Calculated properties

Task: estimate the r2SCAN+rVV10 result for Ba2(C2HO4)2(C2O4)·2H2O in P21/c.
Answer: ∂E_g/∂p -48.8 meV/GPa, calculated ∂E_g/∂(ln V) 1.54 eV, calculated change in the smallest direct energy gap per unit volumetric strain 1.26 eV and bulk modulus −V(∂P/∂V) 31.6 GPa

Task: estimate the r²SCAN result for C-type Tm2O3 (remark: 4f levels left out).
Answer: ∂E_g/∂p 26.9 meV/GPa, calculated ∂E_g/∂(ln V) -4.47 eV, calculated change in the smallest direct energy gap per unit volumetric strain -4.63 eV and bulk modulus −V(∂P/∂V) 166 GPa
In experiments on Tm2O3 (Ia-3), the bulk modulus is 130 GPa (293 K).